Computed values

Q: What does self-consistent HSE06 on r2SCAN+rVV10 geometries give for a shorted capacitor of polar (Pca21) ZrO2 (001) between LaO-ended LaNiO3(001) electrodes (8 cation planes thick, cubic perovskite LaNiO3 strained to fit the film, abrupt single-domain model, polarization counted from cubic fluorite) (remark: the same calculation in HSE06 missed its lab check; the electrode is strained by up to 5.7%; an electrode reconstructed; a hybrid is unreliable in the metal)?
A: The electron barrier (interface that the polarization points away from) is 2.96 eV, the electron barrier (interface that the polarization points toward) is 2.07 eV, the hole barrier (interface that the polarization points away from) is 2.55 eV and the hole barrier (interface that the polarization points toward) is 3.44 eV.

Task: estimate the HSE06 band edges on the r2SCAN+rVV10 line-up result for a shorted parallel-plate capacitor made of (0001)-oriented WZ Al0.86B0.14N and (111)-oriented, titanium-terminated TiN electrodes (monodomain ordered-alloy slab of 8 cation planes, minority cations forming zigzag chains, NaCl-structure TiN strained to be commensurate with the slab) (remark: this method missed its lab check; an interface reacted).
Answer: electron barrier (interface that the polarization points away from) 1.92 eV, electron barrier (interface that the polarization points toward) 2.42 eV, hole barrier (interface that the polarization points away from) 3.97 eV and hole barrier (interface that the polarization points toward) 3.47 eV

Task: estimate the spin-polarized r2SCAN+rVV10 on geometries relaxed without spin result for a shorted capacitor of tetragonal (P4mm) BaTiO3 (001) on SrO-ended SrRuO3(001) and under Pt(001) (17 cation planes terminated by TiO2, cubic perovskite SrRuO3 and fcc Pt electrodes strained to the film, abrupt, single domain, P pointing away from the top electrode after spontaneous back-switching from the opposite direction) (remark: the same calculation in HSE06 missed its lab check; sensitive to spin; a band edge is near the Fermi level in r2SCAN+rVV10, so carriers may spill into the film).
Answer: electron barrier (interface that the polarization points away from) 0.40 eV, electron barrier (interface that the polarization points toward) 0.15 eV, hole barrier (interface that the polarization points away from) 1.82 eV and hole barrier (interface that the polarization points toward) 2.07 eV

Task: estimate the LDA on r2SCAN+rVV10 geometries result for a polar Pca2_1 Hf0.5Zr0.5O2(001) slab between the Ti faces of two TiN(111) electrodes shorted together (8 cation planes thick, ordered alloy, rock-salt TiN strained to the film, abrupt single-domain model, polarization relative to cubic fluorite, W in place of the metal of the electrode's first plane at the top interface, polarized toward the top interface) (remark: the same calculation in HSE06 missed its lab check).
Answer: electron barrier (interface that the polarization points away from) 0.76 eV, electron barrier (interface that the polarization points toward) 1.33 eV, hole barrier (interface that the polarization points away from) 3.23 eV and hole barrier (interface that the polarization points toward) 2.66 eV

Q: What does TASK on r2SCAN+rVV10 geometries give for a shorted capacitor of polar (Pca21) HfO2 (001) between W(110) electrodes (8 cation planes thick, bcc W strained to fit the film, abrupt single-domain model, polarization counted from cubic fluorite, with 1/2 N added for each outermost cation at its top interface, polarized toward the top interface) (remark: the same calculation in HSE06 missed its lab check)?
A: The electron barrier (interface that the polarization points away from) is 2.26 eV, the electron barrier (interface that the polarization points toward) is 2.45 eV, the hole barrier (interface that the polarization points away from) is 3.59 eV and the hole barrier (interface that the polarization points toward) is 3.40 eV.

Q: What does TASK on r2SCAN+rVV10 geometries give for a short-circuited RuAl(110)/Hf0.5Zr0.5O2(001)/RuAl(110) capacitor with a ferroelectric Pca2_1 film (8 cation planes, ordered alloy, CsCl-type RuAl matched to film, abrupt, single domain, P from cubic fluorite, F added at 1/2 per outermost cation at the top interface, polarized away from the top interface) (remark: the same calculation in HSE06 missed its lab check)?
A: The electron barrier (interface that the polarization points away from) is 1.80 eV, the electron barrier (interface that the polarization points toward) is 2.07 eV, the hole barrier (interface that the polarization points away from) is 3.55 eV and the hole barrier (interface that the polarization points toward) is 3.28 eV.

Q: What does PBEsol on r2SCAN+rVV10 geometries give for a wurtzite Al0.86Sc0.14N(0001) film sandwiched between two Al(111) electrodes under short-circuit boundary conditions (8 cation layers, ordered zigzag chains of the minority cation, mismatch taken up by straining the fcc Al, abrupt interfaces, no domain walls) (remark: the same calculation in HSE06 missed its lab check; an electrode reconstructed)?
A: The electron barrier (interface that the polarization points away from) is 1.07 eV, the electron barrier (interface that the polarization points toward) is 1.29 eV, the hole barrier (interface that the polarization points away from) is 2.36 eV and the hole barrier (interface that the polarization points toward) is 2.14 eV.

Task: estimate the self-consistent HSE06 on r2SCAN+rVV10 geometries result for the Re/o-HfO2/Re stack in short circuit ((001)-oriented Pca2_1 film, (0001)-oriented metal) (8 cation monolayers, misfit taken up by straining the hcp Re, atomically abrupt interfaces, no domain walls, polarization referred to the cubic fluorite structure) (remark: the same calculation in HSE06 missed its lab check; the electrode is strained by up to 5.3%; a hybrid is unreliable in the metal).
Answer: electron barrier (interface that the polarization points away from) 1.82 eV, electron barrier (interface that the polarization points toward) 3.30 eV, hole barrier (interface that the polarization points away from) 4.40 eV and hole barrier (interface that the polarization points toward) 2.91 eV

Task: estimate the r2SCAN+rVV10 result for a TiC(001)/P4mm-PbZr0.5Ti0.5O3(001)/TiC(001) capacitor under short-circuit boundary conditions (17 cation planes thick, ending in PbO, ordered alloy, rock-salt TiC strained to fit the film, abrupt single-domain model) (remark: the same calculation in HSE06 missed its lab check; the electrode is strained by up to 7.7%; a band edge is near the Fermi level in r2SCAN+rVV10, so carriers may spill into the film).
Answer: electron barrier (interface that the polarization points away from) 1.47 eV, electron barrier (interface that the polarization points toward) 0.06 eV, hole barrier (interface that the polarization points away from) 1.36 eV and hole barrier (interface that the polarization points toward) 2.77 eV

Q: What does r2SCAN+rVV10 give for the Mo/o-ZrO2/Mo stack in short circuit ((001)-oriented Pca2_1 film, (110)-oriented metal) (8 cation planes thick, bcc Mo strained to fit the film, abrupt single-domain model, polarization counted from cubic fluorite, with 1/2 N added for each outermost cation at its top interface, polarized toward the top interface) (remark: the same calculation in HSE06 missed its lab check)?
A: The electron barrier (interface that the polarization points away from) is 1.37 eV, the electron barrier (interface that the polarization points toward) is 0.83 eV, the hole barrier (interface that the polarization points away from) is 3.07 eV and the hole barrier (interface that the polarization points toward) is 3.60 eV.

Task: estimate the r2SCAN+rVV10 result for a wurtzite AlN(0001) film sandwiched between two Nb(111) electrodes under short-circuit boundary conditions (single-domain slab with 8 cation planes, bcc niobium strained to fit it, atomically abrupt interfaces) (remark: the same calculation in HSE06 missed its lab check; an electrode reconstructed).
Answer: electron barrier (interface that the polarization points away from) 2.46 eV, electron barrier (interface that the polarization points toward) 2.68 eV, hole barrier (interface that the polarization points away from) 2.47 eV and hole barrier (interface that the polarization points toward) 2.26 eV

Q: What does PBEsol with a finer k-mesh on r2SCAN+rVV10 geometries give for the Ir(111)/Pca2_1-Hf0.5Zr0.5O2(111)/Ir(111) junction in short circuit (6 cation planes thick, ordered alloy, fcc Ir strained to fit the film, abrupt single-domain model, polarization counted from cubic fluorite, with 1/2 O removed and 1/2 F added for each outermost cation at its top interface, polarized away from the top interface) (remark: the same calculation in HSE06 missed its lab check)?
A: The electron barrier (interface that the polarization points away from) is 1.54 eV, the electron barrier (interface that the polarization points toward) is 1.94 eV, the hole barrier (interface that the polarization points away from) is 2.46 eV and the hole barrier (interface that the polarization points toward) is 2.06 eV.